First-principles data

- the reaction CO2* → CO* + O* on Si-terminated NiSi2(111): optB88-vdW//rev-vdW-DF2 (remark: the same calculation in rev-vdW-DF2 missed its lab check) forward barrier E_a,fwd, referenced to the adsorbed reactant 0.58 eV, apparent activation energy relative to the gas-phase reactant 0.28 eV
- gas-phase reaction Hf(CH3O)(MeCp)2(CH3) + cyclo[OSiH2OSiH2] → Hf(OSiH2OSiH2OCH3)(MeCp)2(CH3), second reactant: a molecular model of a siloxane ring of two Si; surface modeled: silica: r²SCAN-D4//ωB97X-D3(BJ) (remark: not checked against measurements) enthalpy change of the reaction at 298 K -162.4 kJ/mol
- NH2/NH-terminated amorphous Si3N4 (4.3 NH2/nm², 4.3 NH/nm²), reaction N-H* + HfCpCl3 → N-Hf(C5H5)Cl2* + HCl (HfCpCl3 = trichloro(cyclopentadienyl)hafnium), 1.16 nm² cell: optB88-vdW//r²SCAN+rVV10 (remark: not checked against measurements; its edge-sharing tetrahedra may be unusually reactive; one patch of a glass that a learned potential made; the adsorbed by-product has given its proton to another atom; the slab has a lower form) final-state energy with products adsorbed, relative to reactants at infinite separation -0.92 eV, energy cost of desorbing the volatile by-product 0.63 eV
- cubic gallium phosphide (F-43m, #216), APB on (110), after sliding sideways from the ideal structure, with 10×10²⁰ free holes per cm³: r2SCAN (remark: not checked against measurements) planar fault energy 464 mJ/m²
- cyclo[CH(SiI3)CHCHCHCH]* → cyclo[CH(SiI2)CHCHCHCH]* + I* on Co/Si-terminated CoSi(100): harmonic transition-state theory on optB88-vdW//rev-vdW-DF2 (remark: the same calculation in rev-vdW-DF2 missed its lab check on barriers; a bond is so stretched that an adsorbate may be little more than its pieces; the barrier may be too low, as DFT didn't follow the whole path) log10 of the site-normalized backward rate constant in s⁻¹ at unit coverages, 300 °C -3.8
- Ge-Ge bond scission by HF(aq) in Ge(SiH3)2(OH)-GeH3 (a molecular model of SiGe), 3 further explicit waters, etchant at 1 mol/L, direct path with no adduct: PBE0-D3(BJ)/SMD//B3LYP-D4 (remark: this method missed its lab check) relative Gibbs energy of the pre-reactive complex (25 °C, separated reactants as zero) 13.0 kJ/mol, Gibbs energy of activation Δ‡G at 25 °C referenced to the separated reactants (Ge–F bond making, Ge–Ge bond breaking, 4 hydrogen transfers) 139.1 kJ/mol, Gibbs free energy change from the separated reactants to the product complex at 25 °C 23.0 kJ/mol
- gas-phase ion-pair dissociation e⁻ + SnCl2(CO) → SnCl(CO)⁺ + Cl⁻ + e⁻: CCSD(T)//ωB97X-D3(BJ) (remark: not checked against measurements) minimum energy thermochemically required for the reaction at 0 K 7.24 eV
- 2H-WS2 (P63/mmc) with a substitutional P_S density of 3.7×10²⁰ cm⁻³ (1% of the S sublattice), bulk layered crystal, periodic array of neutral dopants, at the undoped r2SCAN+rVV10 lattice, no spin-orbit coupling: r²SCAN on r²SCAN+rVV10 geometries (remark: not checked against measurements) energy of the conduction valley at 0.25 of the way from K to H relative to the band edge (undoped host) 0.169 eV, change on doping in the energy of the conduction valley at 0.25 of the way from K to H relative to the band edge -0.003 eV
- Si dangling bond with three Si back-bonds in the near-interface region of Si(001) covered by SiO2, 0.8 Å into the Si from interface 2: HISS (remark: one site in one model; shallow levels aren't counted) charge state of lowest formation energy with E_F at the silicon valence band edge 0.00 e, stable charge state with the Fermi level at the conduction band minimum of Si -1 e
- monoclinic HZO (Pc, #7), complex formed by interstitial H and F on the O site, polar orthorhombic phase, Hf and Zr in alternate (001) planes, charge -2, on the O site with 2 Zr at 2.04 to 2.16 Å and 1 Hf at 2.13 Å, atom: F with 1 Hf at 2.18 Å, 2 Zr at 2.24 to 2.33 Å and 5 O at 2.52 to 2.72 Å, part of the defect: HSE06 ΔSCF on r²SCAN geometries (remark: such values missed their lab check, which had only other elements) F 1s BE shift referenced to the fluorine-on-oxygen defect with charge +1 -0.87 eV
- fluorinated (-111) surface of monoclinic ZrO2 with 18.0 F atoms per nm², ligand transfer F* + SiCl2(CH3)2 → Cl* + SiFCl(CH3)2, which hands Cl to a top Zr atom (originally bonded to 5 F and 3 O), 1.33 nm² cell: rev-vdW-DF2//r²SCAN+rVV10 (remark: r2SCAN+rVV10 missed its lab check on barriers; the product has a lower form; the starting site has a lower form; the surface is metastable, as it has a lower form) effective activation energy E_a,eff (largest uphill climb from any state to a later one, desorption included) 1.22 eV
- bulk solid Mg(C6H13N)(C5H5)2 (C6H13N structure in SMILES: NC1CCCCC1), molecular crystal, space group P21/c, 8 formula units per primitive cell: r²SCAN+rVV10//rev-vdW-DF2 (remark: the same calculation in rev-vdW-DF2 missed its lab check on differences between like compounds; the molecule's bonding changes as it leaves the crystal) ΔE_sub (static, no vibrations) 142.6 kJ/mol, Δ_subH at 298 K (approximated by static Δ_subE − 2RT) 137.7 kJ/mol
- H atom at an interstitial site inside a suspended 2H-MoTe2 monolayer: HSE06 (remark: not checked against measurements) binding energy of the free neutral atom to the sheet (positive if bound) 1.61 eV
- clean Cu(111), reaction [C2F3O2]* + Ru(tmm)(CO)3 → [C2F3O2]Ru(tmm)(CO)2* + CO (Ru(tmm)(CO)3 = tricarbonyl(trimethylenemethane)ruthenium) at a full inhibitor layer of CF3COOH (bound by CF3COOH → C2O2F3* + ½ H2; 6.1 per nm²), 1.48 nm² cell: r²SCAN+rVV10 (remark: a spectator ligand has slipped on or left its metal) Bader net atomic charge of the reacting O at the saddle point -1.20 e, Bader net atomic charge of the reacting Ru at the saddle point 1.00 e, Bader net atomic charge of the reacting C at the saddle point 1.21 e
- gaseous Ga(tBu)⁺, doublet, cation of: (tert-butyl)gallium: ωB97X-D3(BJ) gallium–carbon distance (centre to ligand) 2.263 Å
- GaF3(01-12) slab at its fivefold-coordinated site, reaction Ga* + F* + Hacac(g) → Ga(acac)* + HF(g) at a top Ga atom (originally bonded to 5 F), 2.01 nm² cell: RPBE//r²SCAN+rVV10 (remark: not checked against measurements) reaction energy ΔE for taking up the ligand -0.17 eV
- trigonal divanadium nitride (P-31m, #162), Al solute, rich limits set by the pure elements or spontaneous vacancies, ignoring other compounds: PBEsol on r²SCAN geometries (remark: not checked against measurements) V-rich equilibrium activation enthalpy of interstitial diffusion, with its most stable site as the zero of energy 5.51 eV, N-rich equilibrium activation enthalpy of interstitial diffusion, with its most stable site as the zero of energy 7.20 eV
- amorphous InGaZnO4 of low density (5.53 g/cm³), Ga atom (bonded to 4 O; 4.00 Å from the defect) at interstitial H (charge -1; as H on metal; nearest metals Zn at 1.6 Å, In at 2.0 Å, Zn at 3.2 Å, Zn at 3.3 Å and In at 3.7 Å): r2SCAN (remark: not checked against measurements; a learned potential made the glass; usually not the lowest form at this charge; without the cell's charged background, about 0.2 eV higher per unit of positive charge; with the core hole its sign may differ) initial-state Ga 1s core-level binding energy shift relative to the Ga average in the defect-free film 0.09 eV, defect-induced initial-state shift in the Ga 1s binding energy of the same atom -0.06 eV
- amorphous HfO2 with 6.7×10¹⁴ OH/cm², bis(ethylcyclopentadienyl)ruthenium adsorbed on a full inhibitor layer of 3-hexyne (bound by hexyne + H* → C6H11*; 2.5 per nm²), 1.19 nm² cell: transition-state theory on ωB97M-V//r²SCAN+rVV10 (remark: not checked against measurements; one patch of a glass that a learned potential made; with estimated vibrations) k_B T² d ln k_des/dT for molecular desorption at 250 °C 0.78 eV, base-10 logarithm of the rate constant for desorption of the intact molecule in s⁻¹ at 150 °C 8.9, base-10 logarithm of the rate constant for desorption of the intact molecule in s⁻¹ at 250 °C 10.7, base-10 logarithm of the rate constant for desorption of the intact molecule in s⁻¹ at 350 °C 11.9
- ZnO (P63mc) with Mo on 2.08% of the Zn sites (8.8×10²⁰ cm⁻³), periodic array of neutral dopants, at the undoped r2SCAN lattice, no spin-orbit coupling: LAK on r²SCAN geometries (remark: the same calculation in HSE06 missed its lab check) calculated shift in band-gap energy when the undoped host is given as many electrons, balanced by a uniform positive background charge -0.015 eV, blue shift of the absorption edge of the undoped host at the same electron concentration in jellium 1.605 eV, optical mass of the pristine host at the same free-electron density with compensating jellium 0.519 m_0, Drude plasma frequency of the pristine host with the same electron concentration and a uniform compensating background 2.16 eV
- perovskite SrTiO3 with 1 Zr for Ti in 4 formula units, (111) film at +2% biaxial strain, space group P1: r²SCAN+rVV10 (remark: not checked against measurements; for one orientation of the dopants) strain energy E_strain relative to the zero-stress cell 45.8 meV per formula unit, ½(σ_11 + σ_22) in the film plane (positive when tensile) 5.7 GPa
- SiC (P63mc), recoiling C atom, 4H polytype, on one of the polytype's inequivalent sites, bonded to 4 Si, 192-atom cell at 0 K, kicked along [0.59 -1 0.41 -0.04], 34° from pointing at a bonded neighbour, on a line that passes 0.4 Å from the C atom 3.0 Å ahead, one trajectory after a recoil of 29.7 eV: r2SCAN (remark: not checked against measurements) stored energy E_stored of the displacement damage after structural relaxation 11.96 eV
- CO⁺ + Ir(SiH3)(CO) + 2e⁻ fragmentation channel of gas-phase Ir(SiH3)(CO)2 under electron impact: CCSD(T)//ωB97X-D3(BJ) (remark: not checked against measurements) minimum energy thermochemically required for the reaction at 0 K 15.91 eV
- Sn_Ta substitutional defect in amorphous Ta75Si25, mean over sites: r2SCAN (remark: not checked against measurements; a learned potential made the glass; some hops end in hardly any well; only 2 sites gave a value; sites were chosen for an easy hop of the host's atom) energy barrier for hopping into an adjacent Ta vacancy 0.48 eV, ΔE_a vs Ta self-diffusion, vacancy hop (barrier difference − binding) -0.26 eV
- dissociation of adsorbed AlH3Cl into adsorbed AlH3 and Cl on the Al/Co-terminated CoAl(110) surface: r²SCAN+rVV10//rev-vdW-DF2 (remark: the same calculation in rev-vdW-DF2 missed its lab check; the slab's lower magnetic state isn't used) forward barrier E_a,fwd, referenced to the adsorbed reactant 0.04 eV
- the reaction 2 Ni2Si(s) + Si2H6(g) → 4 NiSi(s) + 3 H2(g): rev-vdW-DF2 (remark: not checked against measurements) electronic energy of reaction -1.30 eV, reaction free energy ΔG(T = 200 °C, p_i = 1 bar for each gas) -2.25 eV, reaction free energy ΔG(T = 300 °C, p_i = 1 bar for each gas) -2.41 eV, reaction free energy ΔG(T = 400 °C, p_i = 1 bar for each gas) -2.59 eV
- one I atom filling a single Si vacancy in the top atomic layer of the Si-terminated (111) facet of CoSi2, I relaxes off the site: r²SCAN+rVV10 on rescaled rev-vdW-DF2 geometries (remark: the same calculation in rev-vdW-DF2 missed its lab check on pure metals; the thin clean slab is slightly more stable with its upper planes slid) substitution energy of I for Si (I referenced to gas-phase HI minus ½ H2, Si to solid Si) -0.78 eV, segregation energy E_seg with respect to the same type of site at a depth of 6.1 Å (negative if this site is favoured) -4.59 eV
- Cl-terminated Si(100)-(2×1), one Cl per dimer atom, etch step (*Ge)2(*GeCl)SiCl → the surface without it + SiCl2(g) (SiCl2 leaving, with its neighbour's Cl; Ge in place of three of the site's Si neighbours), 1.18 nm² cell: HSE06-D3(BJ)//r²SCAN+rVV10 (remark: r2SCAN+rVV10 missed its lab check on desorption; for the first to leave a perfect terrace) net reaction energy after product desorption 4.53 eV, energy of the desorbed gaseous product relative to its adsorbed state 0.78 eV
- hexagonal tantalum nitride (P-6m2, #187), interstitial Ag diffusion: r2SCAN net Bader charge of the Ag atom in the transition state -0.04 e, magnetic moment of Ag at the transition state 0.0 μ_B, transition-state relaxation volume 28.8 Å^3, nearest silver-nitrogen distance at the transition state 1.98 Å, nearest silver-tantalum distance at the transition state 2.33 Å
- amorphous SiCN:H with a hydrogen content of 39 at.% (simulation cell Si36N22C28H54), reaction Si-C + CH3OH → Si-OCH3 + H-C of one molecule with one Si-C bond, at one 1.87 Å bond picked as typical, with the attacked Si bonded to 1 N and 3 C, and the leaving C to 2 H and 2 Si at angles of 105°, 113° and 117° to the bond: r²SCAN on r²SCAN+rVV10 geometries (remark: barely checked against measurements; the glass is a bond-switching model; probably about 0.2 eV too low, to judge by coupled cluster on molecules) saddle-point energy (isolated molecule + pristine glass taken as zero) 2.75 eV, ΔE‡ relative to the molecule's lowest minimum beside the bond 2.98 eV
- the reaction Ru(acac)* → Ru* + acac* on Ru(10-15), acac: acetylacetonate: harmonic transition-state theory on rev-vdW-DF2 (remark: this method missed its lab check on barriers) log10 of the forward rate constant in s⁻¹ at 200 °C 6.9, log10 of the forward rate constant in s⁻¹ at 300 °C 7.9, log10 of the forward rate constant in s⁻¹ at 400 °C 8.5, log10 of the site-normalized backward rate constant in s⁻¹ at unit coverages, 300 °C 7.0
- amorphous Ga-Zn oxide (Ga:Zn = 5:1), Ga atom (bonded to 4 O; to 5 O without the defect; 3.23 Å from the defect) at an O vacancy (charge +2; the missing O was bonded to 3 Ga and 1 Zn; nearest metals Ga at 1.9 Å, Zn at 2.4 Å, Ga at 2.4 Å, Ga at 2.5 Å and Ga at 3.2 Å): r2SCAN (remark: such values missed their lab check; a learned potential made the glass) gallium-71 quadrupolar coupling C_Q -18.8 MHz, η (EFG) 0.65